Calculations on gaseous MoHCl4 with ωB97M-V//PBE0-D3(BJ) yield a ground-state spin multiplicity of 2. With ωB97M-V//ωB97X-D3(BJ), we obtain for gaseous ClO⁺ (cation of: chlorine monoxide) a ground-state spin multiplicity of 3.